Relaxed structures from a DFT study of P on O's site in HfZrO4 (P21)

They can include metastable forms and reference structures, such as a clean host or a free molecule. Learned potentials proposed many of the starting structures, and made any amorphous part.

A periodic cell (Hf16O63PZr16, charge +7), relaxed in r2SCAN with forces of up to 0.40 eV/Å left:
96
Lattice="-0.0046 0 10.5321 10.0993 0 5.2652 -0.0023 10.1551 5.266" pbc="T T T"
O 2.114 0.697 1.631
Zr 1.461 2.48 2.274
O 2.744 3.458 3.428
O 5.084 1.251 3.808
O 0.203 6.057 3.874
O 2.502 0.965 4.296
Hf 3.758 2.569 5.053
Hf 6.188 0.02 5.368
Hf 1.284 5.099 5.564
O 7.214 3.282 5.846
O 2.181 3.325 6.037
O 2.417 8.338 6.14
O 4.812 1.284 6.371
O 4.786 3.861 6.542
O 4.898 6.398 6.47
O -0.004 8.988 6.496
O 7.132 0.74 7.142
O 2.337 0.764 7.084
O 7.229 5.855 7.107
O 2.188 5.884 7.168
Zr 6.028 2.561 7.549
O 9.645 1.383 7.703
Zr 6.233 7.656 7.716
Zr 1.214 7.702 7.761
Zr 1.381 2.453 7.881
Zr 8.886 5.126 7.899
Zr 3.98 0.01 8.036
Zr 3.905 5.166 8.046
Zr 3.777 10.127 8.017
O 7.884 3.194 8.349
O 2.955 3.377 8.614
O 7.879 8.335 8.693
P 8.868 2.127 8.809
O 2.787 8.476 8.783
O 5.343 1.29 9.112
O 5.253 6.405 9.126
O 5.305 3.868 9.181
O 0.25 6.446 9.183
O 0.207 1.165 9.337
O 5.222 8.909 9.292
O 0.059 9.075 9.294
O 0.173 3.819 9.356
O 2.906 0.954 9.638
O 9.9 2.917 9.637
O 8.18 1.068 9.704
O 7.881 5.768 9.726
O 2.871 5.867 9.792
Hf 3.993 2.612 10.282
Hf 8.915 7.455 10.315
Hf 3.913 7.605 10.356
Hf 6.203 5.105 10.648
Hf 6.199 0.018 10.718
Hf 1.216 5.072 10.663
Hf 1.285 9.987 10.801
O 6.986 3.272 11.106
O 2.274 3.297 11.174
O 2.304 8.356 11.392
O 7.478 8.514 11.401
Hf 8.703 2.487 11.524
O 4.862 1.287 11.717
O 4.863 6.356 11.737
O 9.933 6.404 11.778
O 10.066 1.091 11.919
O 4.764 3.843 11.899
O 4.938 8.873 11.891
O 10.031 3.872 12.096
O 7.413 0.93 12.288
O 2.194 5.796 12.393
O 7.259 5.796 12.361
Zr 8.631 9.626 12.934
Zr 6.02 2.572 12.999
Zr 1.226 7.49 13.048
Zr 6.175 7.527 12.965
Zr 3.856 5.127 13.317
Zr 8.98 5.239 13.37
O 8.037 3.145 13.577
O 7.887 8.084 13.958
O 2.707 8.629 14.125
O 5.25 6.338 14.397
O 5.204 3.8 14.531
O 0.163 8.671 14.547
O 5.282 8.892 14.566
O 7.853 0.794 15.028
O 2.815 5.971 15.044
O 7.952 5.719 15.111
Hf 8.835 2.587 15.436
Hf 3.967 7.606 15.631
Hf 1.527 9.836 15.629
Hf 8.965 7.631 15.697
Hf 6.209 5.089 15.914
O 7.348 8.537 16.541
O 9.916 6.289 17.008
O 9.986 8.762 17.236
O 4.946 8.968 17.165
O 9.991 3.7 17.259
Zr 8.962 10.018 18.679

A periodic cell (Hf16O63PZr16, charge +6, atomic moments summing to 0.6 μB), relaxed in r2SCAN with forces of up to 0.25 eV/Å left:
96
Lattice="-0.0046 0 10.5321 10.0993 0 5.2652 -0.0023 10.1551 5.266" pbc="T T T"
O 2.209 0.754 1.84
Zr 1.167 2.554 2.018
Zr 3.882 0.011 2.715
O 2.743 3.152 3.484
O 5.162 1.273 3.831
O 0.123 6.191 3.95
O 0.361 3.505 4.13
P 1.536 2.324 4.546
O 2.66 1.055 4.59
O 2.773 5.826 4.58
Hf 4.166 2.58 5.139
O 0.412 1.436 5.375
Hf 1.108 5.135 5.512
O 2.183 3.148 5.816
O 7.217 3.32 5.976
O 2.289 8.379 6.15
O 9.951 1.222 6.32
O 4.857 1.248 6.464
O 4.85 6.356 6.51
O 4.856 3.822 6.656
O 7.219 0.864 7.063
O 2.133 0.602 7.154
O 2.145 5.769 7.18
O 7.195 5.836 7.185
Zr 6.257 2.577 7.743
Zr 1.218 2.46 7.821
Zr 1.192 7.617 7.814
Zr 6.173 7.611 7.767
Zr 8.824 5.089 8.031
Zr 3.86 5.079 8.086
O 2.911 3.225 8.535
O 7.968 3.282 8.696
O 7.815 8.319 8.796
O 0.039 1.192 8.912
O 2.644 8.685 8.982
O 5.246 1.265 9.106
O 0.15 6.397 9.189
O 5.197 6.358 9.175
O 0.201 3.784 9.341
O 5.238 3.824 9.334
O 5.19 8.888 9.317
O 0.052 8.997 9.303
O 7.96 0.739 9.609
O 2.782 0.821 9.786
O 7.829 5.834 9.831
O 2.785 5.903 9.758
Hf 3.949 2.517 10.336
Hf 8.655 2.459 10.447
Hf 8.872 7.534 10.444
Hf 3.918 7.563 10.384
Hf 6.17 5.113 10.735
Hf 1.109 5.162 10.675
Hf 1.424 9.688 10.67
Hf 6.194 10.141 10.703
O 2.259 3.376 11.131
O 7.177 3.432 11.289
O 2.256 8.061 11.438
O 7.423 8.593 11.491
O 5.005 1.241 11.699
O 4.777 6.317 11.796
O 9.881 6.314 11.816
O 9.995 8.802 11.95
O 4.858 8.86 11.928
O 9.929 3.684 11.969
O 4.79 3.768 11.971
O 7.65 1.073 12.125
O 7.209 5.889 12.435
O 2.049 5.642 12.518
Zr 6.245 2.581 12.982
Zr 1.16 7.521 13.148
Zr 6.116 7.564 13.057
Zr 8.62 9.83 13.088
Zr 3.794 5.073 13.343
Zr 8.898 5.08 13.357
Zr 3.829 10.148 13.362
O 7.881 3.35 13.905
O 7.763 8.286 14.042
O 2.804 8.383 14.021
O 5.153 6.335 14.431
O 5.261 3.841 14.551
O 5.215 8.884 14.642
O 0.118 8.767 14.658
O 7.746 0.794 14.954
O 7.883 5.873 15.123
Hf 8.835 2.524 15.549
Hf 3.864 7.595 15.668
Hf 8.895 7.653 15.693
Hf 1.21 10.026 15.918
Hf 6.293 10.149 15.894
Hf 6.237 5.112 15.959
O 7.365 8.551 16.722
O 9.817 3.835 17.119
O 9.851 6.409 17.069
O 4.878 8.9 17.225
O 10.022 8.982 17.225
Zr 8.762 9.977 18.62

A periodic cell (Hf16O63PZr16, charge +3), relaxed in r2SCAN with forces of up to 0.48 eV/Å left:
96
Lattice="-0.0046 0 10.5321 10.0993 0 5.2652 -0.0023 10.1551 5.266" pbc="T T T"
O 0.012 1.313 1.221
Zr 1.191 2.957 2.391
P 1.652 0.609 2.92
O 2.918 3.289 3.399
O 0.335 1.208 3.742
O 5.199 1.274 3.925
O 0.155 6.342 3.897
O 0.16 3.838 4.063
O 2.654 0.578 4.287
O 2.82 5.868 4.545
O 7.925 0.715 4.598
Hf 3.921 2.63 5.138
Hf 6.234 0.025 5.482
Hf 1.168 5.105 5.462
O 7.206 3.23 5.94
O 2.195 3.283 5.958
O 2.246 8.468 5.994
O 4.808 1.278 6.471
O 4.864 6.335 6.455
O 4.845 3.825 6.637
O 2.192 0.711 7.145
O 7.201 0.735 7.198
O 2.163 5.841 7.173
O 7.202 5.752 7.157
Zr 1.178 2.563 7.721
Zr 6.22 2.586 7.731
Zr 6.299 7.541 7.719
Zr 1.21 7.709 7.736
Zr 4.191 10.002 8.048
Zr 3.885 0.007 8.095
Zr 3.848 5.112 8.058
Zr 8.883 5.116 8.08
O 2.897 3.244 8.592
O 7.945 3.245 8.606
O 3.029 8.243 8.58
O 7.956 8.293 8.607
O 0.157 1.253 9.083
O 5.245 1.274 9.148
O 5.238 6.349 9.144
O 0.19 6.368 9.105
O 0.203 3.811 9.288
O 5.247 3.819 9.312
O 5.341 8.892 9.308
O 0.155 8.875 9.39
O 7.97 0.758 9.823
O 2.856 5.82 9.843
O 7.862 5.814 9.823
O 2.815 0.76 9.898
Hf 3.877 2.554 10.347
Hf 8.867 2.593 10.389
Hf 3.882 7.59 10.362
Hf 8.887 7.599 10.383
Hf 1.13 5.139 10.616
Hf 6.266 0.003 10.665
Hf 6.186 5.086 10.702
Hf 1.094 10.02 10.909
O 2.197 3.324 11.19
O 7.232 3.277 11.244
O 7.225 8.376 11.249
O 2.19 8.279 11.263
O 9.873 1.264 11.702
O 9.907 6.368 11.749
O 4.802 1.229 11.756
O 4.819 6.343 11.751
O 4.855 3.795 11.927
O 9.904 3.814 11.916
O 4.844 8.902 11.921
O 9.857 8.882 11.873
O 7.192 5.794 12.439
O 7.138 0.7 12.475
O 2.058 5.629 12.501
Zr 6.214 2.564 13.011
Zr 6.201 7.614 12.99
Zr 1.191 7.541 13.057
Zr 3.87 5.094 13.335
Zr 8.916 5.105 13.304
Zr 8.834 10.088 13.292
O 7.935 3.236 13.874
O 2.875 8.345 13.89
O 7.917 8.331 13.868
O 5.225 6.352 14.401
O 5.248 3.824 14.579
O 0.171 8.861 14.584
O 5.241 8.894 14.594
O 7.905 5.813 15.079
Hf 8.919 2.552 15.602
Hf 3.876 7.606 15.627
Hf 8.91 7.581 15.628
Hf 1.093 10.104 15.839
Hf 6.228 5.075 15.938
O 7.298 8.386 16.5
O 9.902 6.384 17.002
O 9.785 3.898 17.086
O 4.965 8.829 17.16
O 9.928 8.865 17.28
Zr 8.849 10.154 18.598

A periodic cell (Hf16O63PZr16, charge +2, atomic moments summing to 0.7 μB), relaxed in r2SCAN with forces of up to 0.29 eV/Å left:
96
Lattice="-0.0046 0 10.5321 10.0993 0 5.2652 -0.0023 10.1551 5.266" pbc="T T T"
Zr 1.172 2.869 2.393
P 1.679 0.393 2.592
O 2.898 3.253 3.371
O 0.57 1.125 3.637
O 5.326 1.296 3.94
O 0.153 6.321 3.885
O 0.165 3.783 4.067
O 2.945 0.635 4.607
O 7.938 0.694 4.585
O 2.818 5.851 4.559
Hf 3.886 2.559 5.131
Hf 6.25 0.019 5.489
Hf 1.158 5.098 5.46
O 2.185 8.425 5.949
O 7.212 3.25 5.951
O 2.196 3.288 5.965
O 9.964 1.333 6.437
O 4.843 1.288 6.515
O 4.851 6.354 6.463
O 4.848 3.828 6.656
O 2.168 0.688 7.223
O 7.201 0.718 7.209
O 2.152 5.824 7.178
O 7.191 5.774 7.165
Zr 1.174 2.559 7.71
Zr 6.204 2.582 7.739
Zr 6.251 7.577 7.721
Zr 1.193 7.711 7.721
Zr 3.882 0.006 8.105
Zr 3.838 5.104 8.064
Zr 8.871 5.108 8.07
Zr 4.151 10.097 8.151
O 2.893 3.23 8.599
O 7.948 3.235 8.601
O 3.017 8.215 8.592
O 7.941 8.299 8.592
O 0.135 1.256 9.044
O 5.238 6.347 9.146
O 0.189 6.376 9.119
O 5.244 1.275 9.178
O 0.194 3.813 9.3
O 5.241 3.817 9.323
O 5.327 8.885 9.344
O 0.15 8.881 9.376
O 8.001 0.765 9.807
O 7.865 5.791 9.83
O 2.803 0.748 9.931
O 2.865 5.794 9.855
Hf 3.866 2.55 10.364
Hf 8.839 2.605 10.411
Hf 3.883 7.6 10.366
Hf 8.872 7.59 10.365
Hf 1.131 5.136 10.633
Hf 6.253 0.019 10.69
Hf 6.168 5.104 10.705
Hf 1.221 10.071 10.81
O 2.179 3.306 11.198
O 7.21 3.303 11.24
O 7.196 8.333 11.237
O 2.192 8.273 11.252
O 9.953 1.287 11.605
O 9.898 6.365 11.746
O 4.821 1.264 11.791
O 4.811 6.354 11.765
O 9.785 8.864 11.83
O 4.834 3.817 11.926
O 9.887 3.822 11.928
O 4.845 8.908 11.947
O 7.203 0.766 12.43
O 2.067 5.662 12.492
O 7.18 5.789 12.451
Zr 6.205 2.596 13.012
Zr 1.175 7.571 13.032
Zr 6.197 7.618 13.006
Zr 3.85 5.101 13.348
Zr 8.912 5.123 13.32
Zr 8.853 10.095 13.285
O 7.92 3.267 13.869
O 2.883 8.327 13.881
O 7.916 8.337 13.867
O 5.213 6.357 14.412
O 5.218 3.825 14.588
O 0.162 8.846 14.553
O 5.237 8.898 14.617
O 7.891 5.83 15.092
Hf 8.891 2.555 15.59
Hf 3.859 7.624 15.64
Hf 8.917 7.613 15.64
Hf 1.041 10.121 15.817
Hf 6.207 5.078 15.947
O 7.288 8.415 16.511
O 9.889 6.389 17.004
O 9.819 3.899 17.116
O 4.926 8.881 17.194
O 9.949 8.893 17.232
Zr 8.864 10.135 18.55
